When disodium disilicate (Aem2) is calculated with r²SCAN, the theoretical Eg is 5.10 eV.